First-principles data

r²SCAN run on Y3Ni3Ga8 (space group C2/m) finished: nearest-neighbour bond length d(Ni–Ga) = 2.38 angstrom, nearest-neighbour bond length d(Y–Ga) = 2.93 angstrom
r²SCAN run on Ti2V2Mo5 (space group No. 1) finished: magnetic moment per atom = 0.00 Bohr magnetons per atom
r²SCAN+rVV10 run on CsRb2Cd2Cl7 (space group No. 139) finished: ΔH_f = -1.92 eV/atom
HSE run on Ac2GeAt2 (space group R-3m) finished: calculated VBM–CBM gap = 0.85 eV
r²SCAN+U run on scheelite-type terbium chromate(V) finished: Tb 5d orbital occupancy per atom = 1.1, mean energy of the filled terbium 5d states measured from the valence band edge = -4.46 eV, Cr 3d orbital occupancy per atom = 3.9, mean energy of the filled chromium 3d states measured from the valence band edge = -4.64 eV, O 2p orbital occupancy per atom = 4.8, mean energy of the filled oxygen 2p states measured from the valence band edge = -3.73 eV
r²SCAN run on BaAgGa2Si (space group No. 44) finished: nearest-neighbour bond length d(Ga–Si) = 2.56 angstrom, nearest-neighbour bond length d(Ag–Si) = 2.66 angstrom, nearest-neighbour bond length d(Ba–Ga) = 3.43 angstrom
r²SCAN run on NdRh2Ge2 (space group I4/mmm) finished: nearest-neighbour bond length d(Rh–Ge) = 2.45 angstrom, nearest-neighbour bond length d(Nd–Ge) = 3.22 angstrom
r²SCAN run on K3NaTl2Br6 (space group No. 12) finished: r²SCAN energy gap without spin-orbit interaction = 3.93 eV
r²SCAN run on Y4GeAs3 (space group No. 221) finished: wavelength of the dip in reflectivity = 490 nm, reflectivity at the dip = 30 %
r²SCAN run on Ba2CdZnAs2F2 (space group No. 115) finished: E(VB) − E(VB−1) = 0.00 eV
r²SCAN run on CaNiCuSi2 (space group No. 119) finished: real part of the dielectric function at 633 nm = -2.7, ε″(633 nm) = 7.0
r²SCAN + spin-orbit coupling run on FeIrCuGa (space group F-43m) finished: local orbital moment on Fe for spin quantisation along the a axis = 0.074 Bohr magnetons, local orbital moment on Ir for spin quantisation along the a axis = 0.007 Bohr magnetons, local orbital moment on Cu for spin quantisation along the a axis = -0.002 Bohr magnetons
r²SCAN run on RhPdB (space group C2/m) finished: unscreened plasma energy of the conduction electrons = 5.09 eV, minimum unscreened plasma energy over polarizations = 4.59 eV, lowest plasmon energy = 21.62 eV, negative of the ratio of the real to the imaginary part of the permittivity at 633 nm = 0.35, α_s (opaque sample) = 37 %, luminous transmittance of a 10 nm thick film = 26 %
r²SCAN run on Y4Mg3Cd (space group P4/mmm) finished: nearest-neighbour bond length d(Y–Cd) = 3.25 angstrom, nearest-neighbour bond length d(Y–Mg) = 3.28 angstrom
r²SCAN run on ThMgZn4 (space group No. 191) finished: unscreened plasma energy of the conduction electrons = 4.30 eV, minimum unscreened plasma energy over polarizations = 4.19 eV, lowest plasmon energy = 13.37 eV, negative of the ratio of the real to the imaginary part of the permittivity at 633 nm = 0.17, α_s (opaque sample) = 37 %, luminous transmittance of a 10 nm thick film = 20 %
r²SCAN run on Sc4Ga2S (space group C2/m) finished: CIELAB lightness L* = 75, CIELAB a* = -2, CIELAB b* (+ yellow, − blue) = 9, chroma in the CIE L*a*b* colour space = 9